First-principles data

Formula	Symmetry	Method	Remark	Energy of mixing from RbAgZnSe2 and RbCuZnSe2 in the Cmme structure [meV/atom]
Rb2CuAgZn2Se4	C2/m, no. 12	HSE06	doubtful: the cell and its end members may not have kept one structure	-0.316